Crystal	Case	Method	Remark	Result
In-Zn-O in the amorphous phase (In:Zn at. ratio 1:3)	Zn atom (bonded to 4 O; 2.42 Å from the defect) at interstitial H (charge -1; as a hydroxyl; nearest metals Zn at 2.3 Å, Zn at 2.4 Å, Zn at 2.5 Å, Zn at 2.5 Å and Zn at 2.5 Å)	HSE06 on r2SCAN geometries	such values missed their lab check; a learned potential made the glass; it may ionize in a larger cell; metals trap two of the electrons, and in HSE06 such forms are almost never as stable as charge +1	QCC C_Q for Zn-67 17.3 MHz
amorphous In-Ga-Zn oxide (In:Ga:Zn = 1:3:2)	Zn atom (bonded to 4 O; 2.77 Å from the defect) at an O vacancy with one H 3.9 Å away (charge -1; as H on metal; the missing O was bonded to 1 Ga and 3 Zn; the metals nearest to the vacant site are Ga at 1.6 Å, Zn at 1.6 Å, Ga at 2.0 Å, Ga at 3.2 Å and Ga at 3.3 Å)	LAK on r2SCAN geometries	such values missed their lab check; a learned potential made the glass; it may ionize in a larger cell; metals trap two of the electrons, and in HSE06 such forms are almost never as stable as charge +1	QCC C_Q for Zn-67 -22.2 MHz
Ga-Zn-O in the amorphous phase (Ga:Zn at. ratio 1:1)	Zn atom (bonded to 3 O at 1.86 to 1.99 Å), defect-free, quenched sample 5	r2SCAN with semicore states	such values missed their lab check; a learned potential made the glass	QCC C_Q for Zn-67 42.8 MHz
In-Zn-O in the amorphous phase (In:Zn at. ratio 2:1)	Zn atom (bonded to 4 O; 2.31 Å from the defect) at an O vacancy holding two H (charge +2; as one H on metal and a hydroxyl; the missing O was bonded to 1 In and 2 Zn; nearest metals Zn at 1.7 Å, In at 2.1 Å, Zn at 2.5 Å, In at 3.4 Å and In at 3.5 Å)	r2SCAN	such values missed their lab check; a learned potential made the glass; the sign means little, as η is near 1	QCC C_Q for Zn-67 24.5 MHz; electric field gradient asymmetry parameter 0.92
amorphous In-Zn oxide (In:Zn = 1:2)	Zn atom (bonded to 5 O; 3.18 Å from the defect) at an O vacancy (charge +2; the missing O was bonded to 2 In and 2 Zn; nearest metals Zn at 2.3 Å, Zn at 2.3 Å, In at 2.7 Å, In at 3.0 Å and Zn at 3.0 Å)	r2SCAN	such values missed their lab check; a learned potential made the glass	QCC C_Q for Zn-67 18.7 MHz; electric field gradient asymmetry parameter 0.49
amorphous Ga-Zn oxide (Ga:Zn = 1:2)	Zn atom (bonded to 5 O at 1.94 to 2.10 Å), defect-free, quenched sample 3	r2SCAN with semicore states	such values missed their lab check; a learned potential made the glass	QCC C_Q for Zn-67 15.2 MHz
Ga-Zn-O in the amorphous phase (Ga:Zn at. ratio 5:1)	Zn atom (bonded to 5 O; to 4 O without the defect; 2.50 Å from the defect) at interstitial H (charge -1; as a hydroxyl; nearest metals Ga at 2.2 Å, Zn at 2.5 Å, Ga at 2.5 Å, Ga at 2.7 Å and Ga at 3.1 Å)	r2SCAN	such values missed their lab check; a learned potential made the glass; metals trap two of the electrons; includes a lasting rearrangement of the glass	QCC C_Q for Zn-67 21.9 MHz; electric field gradient asymmetry parameter 0.52
amorphous In-Zn oxide (In:Zn = 1:5)	Zn atom (bonded to 4 O; 3.31 Å from the defect) at an O vacancy holding two H (charge 0; as two H on metals; the missing O was bonded to 2 In and 2 Zn; nearest metals Zn at 1.9 Å, In at 2.2 Å, In at 2.5 Å, Zn at 2.7 Å and Zn at 3.6 Å)	LAK on r2SCAN geometries	such values missed their lab check; a learned potential made the glass	QCC C_Q for Zn-67 -18.8 MHz
Ga-Zn-O in the amorphous phase (Ga:Zn at. ratio 1:5)	Zn atom (bonded to 4 O at 1.93 to 2.01 Å), defect-free, quenched sample 5	r2SCAN with semicore states	such values missed their lab check; a learned potential made the glass	QCC C_Q for Zn-67 20.0 MHz
a-InGaZnO (In:Ga:Zn = 1:3:6)	Zn atom (bonded to 4 O; 3.80 Å from the defect) at interstitial H (charge -1; as a hydroxyl; nearest metals Zn at 2.2 Å, Zn at 2.4 Å, Ga at 2.4 Å, Zn at 2.7 Å and Zn at 2.8 Å)	LAK on r2SCAN geometries	such values missed their lab check; a learned potential made the glass; metals trap two of the electrons, and in HSE06 such forms are almost never as stable as charge +1; includes a lasting rearrangement of the glass	QCC C_Q for Zn-67 27.6 MHz
amorphous Ga-Zn oxide (Ga:Zn = 2:1)	Zn atom (bonded to 4 O; 3.57 Å from the defect) at an O vacancy holding one H (charge -1; as H on metal; the missing O was bonded to 3 Ga; nearest metals Ga at 1.5 Å, Ga at 1.7 Å, Ga at 2.1 Å, Zn at 3.6 Å and Ga at 3.6 Å)	r2SCAN	such values missed their lab check; a learned potential made the glass; metals trap two of the electrons	QCC C_Q for Zn-67 17.1 MHz; electric field gradient asymmetry parameter 0.43
a-InGaZnO (In:Ga:Zn = 1:1:4)	Zn atom (bonded to 5 O; 3.98 Å from the defect) at an O vacancy (charge +2; the missing O was bonded to 2 In and 2 Zn; nearest metals Zn at 2.2 Å, Zn at 2.2 Å, Ga at 2.7 Å, In at 2.8 Å and In at 2.9 Å)	r2SCAN	such values missed their lab check; a learned potential made the glass	QCC C_Q for Zn-67 32.5 MHz; electric field gradient asymmetry parameter 0.73